Simulation summary

When a surface N atom (bonded to 3 H and Hf; 1.0 Å above the adsorbate-free surface's top heavy atom) beside reacted HF (split into F (on Hf) and H (on N)) on aminated monoclinic HfO<sub>2</sub>(001) with 3.8 × 10¹⁴ cm⁻² bridging NH<sub>2</sub> and 3.8 × 10¹⁴ cm⁻² bridging OH (surface concentration Γ = 0.95 nm⁻²) is calculated with PBEsol ΔSCF on r²SCAN+rVV10 geometries (remark: its lab check passed, but had no case like this; the surface is metastable, as it has a lower form; other products may be lower), the N 1s core-level binding energy (CLBE, from the surface's pre-adsorption vacuum level, aligned to one measured peak) is 405.05 eV.
When an O atom (neighbours Ga at 1.84 Å (which has 4 O), Ga at 1.90 Å (4 O), Zn at 2.00 Å (4 O); 2.46 Å from the defect) at an O vacancy with one H 2.4 Å away (charge 0; as H on metal; the missing O was bonded to 1 Ga and 2 Zn; the metals nearest to the vacant site are Zn at 1.6 Å, Ga at 1.8 Å, Ga at 2.7 Å, Zn at 2.9 Å and Zn at 3.4 Å) in amorphous phase of In-Ga-Zn-O with 1:3:6 cation stoichiometry is calculated with HSE06 on r²SCAN geometries (remark: a learned potential made the glass; this form is never the stable one in HSE06), the s contribution to the local spin moment in the PAW sphere is 0.004 electrons and the p-orbital spin population in the atom's PAW sphere is 0.037 electrons.
When Re diffusion by exchange with a vacancy in C1 N1 Ti2 [I4<sub>1</sub>/amd, no. 141] (ordered compound, not a random alloy, X_Ti–V_Ti pair (X = migrating atom)) is calculated with r²SCAN (remark: not checked against measurements), the solute–vacancy binding energy (positive = attractive) is 0.48 eV.
When an N dangling bond (backed by three Ga) with added F near the interface of Al2O3 on GaN(0001) (1.2 Å into the GaN from interface 2, the N face, (000-1), of GaN against Al2O3) is calculated with TASK (remark: one site in one model; shallow levels aren't counted; a lower structure may be missing; the passivant doesn't stay bonded at the defect; the defect moves or rebonds away from this site; its depth differs with its charge), the most stable defect charge state with the Fermi energy at the valence-band maximum of GaN is 0.00 e and the stable charge state at the CBM of GaN is -2 e.
We ran LAK on r²SCAN geometries on an O atom (bonded to 1 In, 1 Ga and 2 Zn; to 1 Ga and 2 Zn without the defect; 3.30 Å from the defect) at an O vacancy holding one H (charge +1; as H on metal; the missing O was bonded to 1 In, 1 Ga and 1 Zn; nearest metals Ga at 1.7 Å, In at 2.0 Å, Zn at 3.2 Å, Ga at 3.2 Å and In at 3.7 Å) in amorphous In-Ga-Zn oxide (In:Ga:Zn = 3:2:1) (remark: such values missed their lab check; a learned potential made the glass; includes a lasting rearrangement of the glass; the sign means little, as η is near 1) and found that its ¹⁷O quadrupolar coupling constant C_Q is 2.01 MHz.
We ran r²SCAN on HSE06 geometries on Ti on Y's site in cubic Y2O3 [Ia-3] (charge +2, spin 1/2, on the Y site with 6 O at a mean 2.28 Å, about C1 symmetry, nucleus: Y with 6 O at 2.21 to 2.40 Å, 2.25 Å from the atom with the most spin) (remark: the isotropic part lacks core polarization) and found that its isotropic HFCC of ⁸⁹Y is 8.33 MHz and its A<sub>dip</sub>(⁸⁹Y) (A∥ = A<sub>iso</sub> + 2A_dip) is 0.18 MHz.
We ran DD-PBE0 on F_O in a-InGaZnO<sub>4</sub> (remark: a learned potential made the glass; not checked against measurements) and found that its O vacancy filling energy standard deviation across sites (½F<sub>2</sub> as the source, initial charge +2, final charge +1, Fermi energy at the CBM) is 0.41 eV.
When the removal of one surface atom as NH3(g) on GaN (0001) face bearing NH<sub>3</sub> on one in four first-layer Ga atoms and NH<sub>2</sub> on all the others, once it has adsorbed 7.6 HCl/nm² (surface area of 1.05 nm² per cell) is calculated with RPBE//r²SCAN+rVV10 (remark: not checked against measurements; a rebuilt layer, which a real surface needn't reach; an upper bound; the polar slab has an unscreened field), the minimum removal energy over the sites sampled, any ligands coming from the surface is 0.48 eV.
We ran HSE06 on Pt on Al's site in alpha-Al2O3 [R-3c] (charge +2, spin 1/2, about C1 symmetry, nucleus: O with 4 Al at 1.85 to 2.00 Å, 3.49 Å from the atom with the most spin) and found that its p-orbital spin population in the atom's PAW sphere is 0.027 electrons.
We ran PBEsol on the band of the Si-H stretch of SiH3 bonded to Si (one mode per cell) at the reacting site after the step Si2H6(g) → SiH3* + SiH3* (at two bonded surface atoms (bare Si and bare Ge)) on otherwise H-terminated Si(110) (in-plane cell area of 1.3 nm²) (remark: the product may have lower forms) and found that its mean bond distance of the stretching bonds is 1.496 Å.
When C solute at the fcc Ir Σ3 (111)[1-10] STGB (coherent twin) (solute coverage of 1.3 nm⁻²) is calculated with r²SCAN (remark: this method missed its lab check; the solute's site lies off the boundary plane), the segregation energy at the most favorable segregation site, referenced to the lowest-energy bulk Ir site (negative means segregation is favorable) is 0.02 eV.
When the gas-phase dissociative ionization e⁻ + AcOnBu → CH3CH2CH2CH2O⁺ (rearranged) + CH3CO + 2 e⁻ (parent molecule: butyl acetate) is calculated with CCSD(T)//ωB97X-D3(BJ), the thermodynamic threshold energy at 0 K is 10.34 eV.
We ran r²SCAN on a freestanding 1.13 nm (112) film of niobium arsenide [I4<sub>1</sub>md, no. 109] (10 atomic planes, different top and bottom terminations (top: Nb), ordered array of 3.2 H adatoms per nm² on the upper surface) (remark: not checked against measurements; magnetic here, unlike the bulk, perhaps spuriously) and found that its surface binding energy per adsorbed H atom with respect to ½ H<sub>2</sub> (negative if favourable, not ZPE-corrected) is -0.87 eV.
We ran RPBE//rev-vdW-DF2 on Co(Me-amd)2 adsorbed on Si-terminated CoSi2(111) precovered with 2.7 N(CH3)2 per nm² (1.49 nm² cell, Me-amd: N,N'-dimethylacetamidinate) (remark: the same calculation in rev-vdW-DF2 missed its lab check on clean surfaces; an adsorbed state may be short-lived) and found that its adsorption energy E<sub>ads</sub> (negative = bound) is 0.48 eV and its ΔE<sub>ads</sub> relative to the clean surface (positive = weaker adsorption) is 2.27 eV.
When the homogeneous gas-phase protolytic reaction between VOCl<sub>3</sub> and H<sub>2</sub>O<sub>2</sub> producing VO(OOH)Cl<sub>2</sub> and HCl is calculated with r²SCAN-D4//ωB97X-D3(BJ) (remark: the same calculation in ωB97M-V missed its lab check on activation energies), the enthalpic barrier at 298 K from infinitely separated reactants along the singlet reaction path is 22.4 kJ/mol.
When the aqueous cleavage of the Si-Si bond of SiH2-Si on an edge of a ten-atom cage cut from silicon and capped with H, as on a (100) face (a cluster model of silicon) by NH2O⁻ (3 further explicit waters, etchant at 1 mol/L, associative path) is calculated with ωB97M-V/SMD//B3LYP-D4 (remark: this method missed its lab check), the electronic energy of TS4 (H transfer) relative to the separated reactants is -6.4 kJ/mol and the ΔE<sub>elec</sub> of the product complex vs. separated reactants is -108.7 kJ/mol.
We ran r²SCAN+rVV10 on the band of the C-C stretch of CH3 bonded to C (one mode per cell) at the reacting site after the step Hf-O-H* + ZnEt2 → Hf-O-ZnEt* + C2H6 (earlier: HfCl4 binds at O-H and loses Cl as HCl, then H2O replaces the grafted group's Cl with OH, releasing HCl (three times)) on SiO<sub>2</sub>(101) (α-cristobalite, 4.9 single silanols/nm²) (in-plane cell area of 1.6 nm²) (remark: such values missed their lab check in r2SCAN+rVV10; the product may have lower forms) and found that its harmonic frequency ω is 1018 1/cm and its harmonic freq. (deuterated, H → D) is 885 1/cm.
When La on Zr's site next to a vacancy of O in ZrSiO4 [I41/amd] (charge -2, spin 1/2, about Cs symmetry, nucleus: O with 1 Si at 1.72 Å and 2 Zr at 2.08 to 2.21 Å, 4.37 Å from the atom with the most spin, mean of 2 alike) is calculated with HSE06 (remark: the sign means little, as η is near 1), the ¹⁷O quadrupolar coupling constant C<sub>Q</sub> is 2.34 MHz and the asymmetry parameter η is 0.90.
We ran HSE06 on a F<sub>Se</sub> center in orthorhombic antimony(III) selenide [Pnma, no. 62] (substitutional on Wyckoff letter c (multiplicity 4), antimony coordination number 3, mean neighbour distance 2.87 Å) (remark: this method missed its lab check) and found that its (-1/+1) CTL above the VBM is 1.19 eV and its (-1/+1) CTL below the CBM is 0.25 eV.
When the etch step *TiCl + HCl(g) → *TiCl-Cl + H (on 1 O) (HCl splitting its H-Cl bond; once the site has reacted with 1 HCl) on bare anatase TiO2(001) (1.28 nm² cell) is calculated with r²SCAN+rVV10 (remark: the surface is metastable, as it has a lower form), the change in zero-point energy on adsorption, before reaction is 0.01 eV.
When the As<sub>Ga</sub>–V<sub>Ga</sub> center in cubic gallium(III) arsenide (charge -2, spin 1/2, about Cs symmetry, nucleus: As with 3 Ga at 2.47 to 2.51 Å and 1 As at 2.54 Å, 4.19 Å from the atom with the most spin, mean of 2 alike) is calculated with r²SCAN on HSE06 geometries (remark: the isotropic part lacks core polarization; in a test radical the isotropic part was over 25% off the all-electron value), the isotropic hyperfine coupling to arsenic-75 is 176 MHz and the ⁷⁵As anisotropic hyperfine constant b (A∥ = a + 2b) is 47.8 MHz.
When EtOH adsorbed on hydroxylated monoclinic ZrO2(001), with 7.5 bridging OH per nm² (coverage 0.93 per nm², intact) is calculated with r²SCAN+rVV10 in VASP (remark: not checked against measurements), the adsorption energy (negative if bound) is -1.16 eV.
We ran r²SCAN on r²SCAN+rVV10 geometries on intact adsorbed MoF6 on clean MgO(100) (surface concentration Γ = 0.71 nm⁻²) (remark: a bond of the surface opens) and found that its adsorbate-induced VL shift vs. the surface before adsorption is 1.02 eV.
When the homogeneous gas-phase protolytic reaction between SiHCl<sub>2</sub>F and HF producing SiCl<sub>2</sub>F<sub>2</sub> and H<sub>2</sub> is calculated with transition-state theory with Eckart tunneling on CCSD(T)//ωB97X-D3(BJ) (remark: the same calculation in ωB97M-V missed its lab check on rates), the log₁₀[k<sub>∞</sub>(100 °C)/(cm³ molec⁻¹ s⁻¹)] is -33.7, the log₁₀[k<sub>∞</sub>(200 °C)/(cm³ molec⁻¹ s⁻¹)] is -29.4, the log₁₀[k<sub>∞</sub>(300 °C)/(cm³ molec⁻¹ s⁻¹)] is -26.6 and the log₁₀[k<sub>∞</sub>(400 °C)/(cm³ molec⁻¹ s⁻¹)] is -24.6.
When a C atom (bonded to 3 H and Al) of intact adsorbed AlMe2(OiPr) on clean W(110) surface (surface concentration Γ = 0.88 nm⁻²) is calculated with r²SCAN on r²SCAN+rVV10 geometries (remark: at best metastable, as a reacted form is lower), the ground-state q<sub>Bader</sub>(C) is -0.71 e, the C Bader charge (core-hole state, incl. hole charge) is -1.37 e and the increase in the adsorbate's Bader electron population with the core hole (an overestimate of the charge transfer) is 0.65.
When a surface O atom (bonded to H and Sn, and to Al of the adsorbate; donating an H bond to O; 0.1 Å above the adsorbate-free surface's top heavy atom) beside the adsorbed product of the step O-H* + AlMe3 → O-AlMe2* + CH4 on hydroxylated rutile SnO<sub>2</sub>(110) (OH_t 4.7 nm⁻², OH_br 4.7 nm⁻²) (surface concentration Γ = 0.78 nm⁻²) is calculated with PBEsol ΔSCF on r²SCAN+rVV10 geometries (remark: its lab check passed, but had no case like this; the product may have lower forms), the O 1s core-level binding energy (CLBE, from the surface's pre-adsorption vacuum level, aligned to one measured peak) is 537.35 eV and the O 1s binding energy shift relative to the substrate peak is 1.41 eV.
When a free-standing (001) film of 6 cation layers cut from polar orthorhombic (Pca21) Hf0.5Zr0.5O2 (polar axis c, Hf and Zr in alternate planes, 1×2 cell, with 2 × (OH⁻ added on the positive face and H⁺ added on the negative face), doped with 2 Sc for Hf and 1 O vacancy per 53 Å² cell, dopants in the outermost cation layer at the polarization's negative face) is calculated with r²SCAN on r²SCAN+rVV10 geometries (remark: not checked against measurements), the Sc incorporation energy from bixbyite Sc<sub>2</sub>O<sub>3</sub> with monoclinic HfO<sub>2</sub> formed is -0.247 eV per Sc.
When an O atom (of a hydroxyl; neighbours Ga at 2.08 Å (which has 5 O), In at 2.18 Å (5 O), In at 2.38 Å (6 O); H at 0.989 Å; 0.99 Å from the defect) at interstitial H (charge +1; as a hydroxyl; nearest metals Ga at 2.4 Å, Zn at 2.5 Å, In at 2.6 Å, In at 2.8 Å and Zn at 3.4 Å) in amorphous phase of In-Ga-Zn-O with 1:4:1 cation stoichiometry is calculated with r²SCAN with half a core hole (remark: such values missed their lab check; a learned potential made the glass), the ΔE<sub>onset</sub> (O K-edge XAS, relative to the same atom without the defect) is 2.12 eV and the shift in the center of gravity of the O K-edge absorption relative to the same atom without the defect is 1.26 eV.
When interstitial hydrogen near the SiO<sub>2</sub>-on-Si<sub>0.75</sub>Ge<sub>0.25</sub>(110) interface, Si<sub>0.75</sub>Ge<sub>0.25</sub> strained to Si (4.3 Å into the amorphous SiO2 from interface 1, bonded to 1 Si at charge +1, bonded to 1 Si at charge -1, Fermi level at the VBM of Si0.75Ge0.25, against H2 molecules) is calculated with HSE06 (remark: one site in one model; its rebonding leaves an atom further out short of a bond; not checked against measurements), the defect formation energy E<sub>f</sub> for q = +1 is 0.78 eV and the defect formation energy E<sub>f</sub> for q = -1 is 1.63 eV.
When diffusion of the Si vacancy along the coincidence interface of tetragonal WSi2(110) with Si-terminated 3C-SiC(111) (4:9 supercell match, relative rotation 0.2°, with the strain (-1.7% and -2.5%) applied to SiC) is calculated with RPBE (remark: the same calculation in r2SCAN missed its lab check; an idealized interface), the migration barrier in the easiest direction minus the bulk's, plus the segregation energy is 0.28 eV.
When the reaction CH2C(CH2)NC* → CH2CCH2* + CN* on Ni-terminated δ-Ni2Si(100) (axes b < a < c) precovered with 8.6 SiCl per nm² (1.05 nm² cell) is calculated with harmonic transition-state theory on optB88-vdW//rev-vdW-DF2 (remark: the same calculation in rev-vdW-DF2 missed its lab check on clean surfaces' barriers; the layer has a lower arrangement that the search missed; the layer rearranges into a higher form than its reference, and a lower one may exist), the log10(k<sub>1</sub>/s⁻¹), forward step, T = 200 °C is -5.0, the log10(k<sub>1</sub>/s⁻¹), forward step, T = 300 °C is -2.2 and the log10(k<sub>1</sub>/s⁻¹), forward step, T = 400 °C is -0.3.
We ran HSE06 on In interstitial near the amorphous HfO<sub>2</sub>/amorphous In<sub>3</sub>GaZn<sub>2</sub>O<sub>8</sub> interface (2.3 Å into the amorphous In3GaZn2O8 from interface 1, bonded to 5 O at charge +3, bonded to 1 In + 4 O at charge +1) (remark: one site in one model) and found that its spin-only total magnetic moment of the supercell, charge state +3 is 0.00 Bohr magnetons, its shortest bond distance from the In atom, to a neighbouring O, charge state +3 is 2.053 Å and its net atomic charge on the In atom from IAO population analysis, charge state +3 is 1.19 e.